With HISS, we obtain for C$_{4}$N$_{4}$PtZn [No. 132] a computed direct gap E$_{g}$,dir of 6.244 eV.
With PBEsol, we obtain for WNbMo4 [P-3m1] a volume per atom of 15.7 Å³ per atom.
Calculations on B$_{3}$P$_{2}$Sb [No. 44] with r²SCAN (remark: without LO-TO splitting) yield a highest-frequency Γ mode without LO–TO splitting of 790 1/cm.
With r²SCAN, we obtain for CuPt$_{3}$ [No. 123] a heat of formation of -0.08 eV atom⁻¹.